{"formula": "V5Pt4Pd", "sg": "P4/mmm", "xc": "PBEsol", "electronic density of states near the Fermi level (within about 0.4 eV) [states/eV per atom]": 0.858}
{"formula": "Cu14ZnIn", "sg": "P4/mmm", "case": "point defect V(Cu)^× (site 1 of 5), 32-atom simulation cell", "xc": "HSE06", "electronic density of states near the Fermi level (within about 0.4 eV) [states/eV per atom]": 0.237}
{"formula": "Mo2CrPtN", "sg": "P4/mmm", "xc": "r²SCAN-L", "remark": "doubtful", "electronic density of states near the Fermi level (within about 0.4 eV) [states/eV per atom]": 0.839, "spin polarization around the Fermi energy [%]": 0.35, "largest local spin magnetic moment μ_spin [μB]": 2.060}
{"formula": "Nb2GaC MAX phase", "sg": "P63/mmc", "xc": "AM05", "electronic density of states near the Fermi level (within about 0.4 eV) [states/eV per atom]": 0.404}
{"formula": "SrZn3Ga", "sg": "I4mm", "case": "point defect V(Sr)^×, 25-atom simulation cell", "xc": "HISS", "electronic density of states near the Fermi level (within about 0.4 eV) [states/eV per atom]": 0.358}
{"formula": "WAl12", "sg": "Im-3", "case": "Si substituting for W, 1 in 4", "xc": "MS0", "electronic density of states near the Fermi level (within about 0.4 eV) [states/eV per atom]": 0.306}
{"formula": "GdPd2In", "sg": "Fm-3m", "xc": "BEEF-vdW", "electronic density of states near the Fermi level (within about 0.4 eV) [states/eV per atom]": 0.652, "spin polarization around the Fermi energy [%]": -11.39, "largest local spin magnetic moment μ_spin [μB]": 6.797}
{"formula": "Hf2Ir2CoNiAl2", "sg": "P-4m2", "case": "point defect Ru(Ir) (site 1 of 2), site fraction 1/8", "xc": "PBEsol", "electronic density of states near the Fermi level (within about 0.4 eV) [states/eV per atom]": 0.516, "spin polarization around the Fermi energy [%]": 11.98, "largest local spin magnetic moment μ_spin [μB]": 0.928}
{"formula": "Ca20InHg11", "sg": "Cmm2", "xc": "PBEsol", "electronic density of states near the Fermi level (within about 0.4 eV) [states/eV per atom]": 0.904}
{"formula": "Mg3Ga", "sg": "Pmmn", "case": "neutral Ga vacancy, 32-atom cell", "xc": "r²SCAN", "electronic density of states near the Fermi level (within about 0.4 eV) [states/eV per atom]": 0.351}
{"formula": "TaSi2", "sg": "P3212", "case": "Sn substituting for Ta, 1 in 9", "xc": "optPBE-vdW", "electronic density of states near the Fermi level (within about 0.4 eV) [states/eV per atom]": 0.322}
{"formula": "Li3MnPt4Sn4", "sg": "P-43m", "xc": "PBEsol", "remark": "not the ground state", "electronic density of states near the Fermi level (within about 0.4 eV) [states/eV per atom]": 0.527, "spin polarization around the Fermi energy [%]": -15.73, "isotropic shear modulus μ (Hill approximation) [GPa]": 19.78, "E_VRH [GPa]": 55.45, "maximum phonon frequency at Γ (simulation cell) [cm⁻¹]": 330.7, "largest local spin magnetic moment μ_spin [μB]": 3.724}
{"formula": "SrMg2In9", "sg": "P4/mmm", "case": "point defect Li(Mg), site fraction 1/8", "xc": "r²SCAN", "electronic density of states near the Fermi level (within about 0.4 eV) [states/eV per atom]": 0.395}
{"formula": "NiAg7", "sg": "Fm-3m", "case": "point defect Cd(Ag) (next to 12 Ag), site fraction 1/28", "xc": "PBEsol", "electronic density of states near the Fermi level (within about 0.4 eV) [states/eV per atom]": 0.367}
{"formula": "RuB2", "sg": "Pmmn", "case": "Si substituting for Ru, 12.5% Si", "xc": "PBEsol", "electronic density of states near the Fermi level (within about 0.4 eV) [states/eV per atom]": 0.262}
{"formula": "TaNbN", "sg": "P-3m1", "case": "neutral N vacancy (next to 6 Ta), 24-atom cell", "xc": "PBEsol", "electronic density of states near the Fermi level (within about 0.4 eV) [states/eV per atom]": 0.532}